Task: estimate the hybrid DFT (HSE06) result for Ga substituting for Si at the type-B CoSi₂(111)/Si(111) interface (2D concentration of 1.95×10¹⁴ atoms per cm²) (remark: an idealized interface; the same calculation in r2SCAN failed its lab check).
Answer: electron Schottky barrier height 0.78 eV and p-type Schottky barrier height 0.38 eV

Q: What does r²SCAN+rVV10 with HSE06 band edges give for Im-3m W(110) on Pm-3m SrTiO3(110) (remark: this method failed a lab check: a barrier's change between two metals on one substrate)?
A: The barrier height ΦBn is 0.14 eV and the barrier height ΦBp is 3.20 eV.